Calculated properties

Q: What does r2SCAN give for Ba2CaPuO6 [C2/m]?
A: The V/N is 16.1 Å³ per atom.

Q: What does r²SCAN+rVV10 give for rhombohedral Sc3Y5Sb8 [R-3m]?
A: The V/N is 27.9 Å³ per atom.

Task: estimate the r2SCAN result for LaY2Ru [Pnma].
Answer: V/N 28.4 Å³ per atom

Q: What does r2SCAN give for orthorhombic Pt8La2B [Amm2]?
A: The V/N is 17.9 Å³ per atom.

Task: estimate the r²SCAN+rVV10 result for monoclinic Sc2CeRb3Se6 [C2/m].
Answer: V/N 29.1 Å³ per atom

Q: What does r2SCAN give for rhombohedral Al6Ga12Mg [R-3]?
A: The V/N is 17.1 Å³ per atom.

Task: estimate the r2SCAN result for orthorhombic Ru2Tb3Ge3 [Cmcm].
Answer: V/N 20.1 Å³ per atom

Task: estimate the r2SCAN result for tetragonal AlNi5Sc2B2 [P4/mbm].
Answer: V/N 11.5 Å³ per atom

Task: estimate the r2SCAN result for rhombohedral CuPd2Sc4 [R-3m].
Answer: V/N 19.5 Å³ per atom

Task: estimate the r2SCAN result for monoclinic Ba3Sc2P4O16 [P21/c].
Answer: V/N 14.2 Å³ per atom

Task: estimate the r2SCAN result for tetragonal GaNi9Ta2 [P4/mmm].
Answer: V/N 11.7 Å³ per atom

Q: What does r2SCAN give for cubic Ni21Yb2B6 [Fm-3m]?
A: The V/N is 10.1 Å³ per atom.